Computed values

| Compound | Method | Remark | Result |
|---|---|---|---|
| elementary step SiH3N(CH3)2* → N(CH3)2* + SiH3* over silicon-terminated ZrSi2(021) indexed with c < a < b | rev-vdW-DF2 | this method missed its lab check; the path may rise further; only an estimate, as no saddle converged | forward activation barrier from the adsorbed reactant 0.24 eV; apparent activation energy relative to the gas-phase reactant -0.93 eV |
| the reaction Ti(NH3)Br4* → Ti(NH2)Br4* + H* on N/Ti-terminated TiN(100) | RPBE//rev-vdW-DF2 | a much lower path may exist | forward activation barrier from the adsorbed reactant 1.72 eV |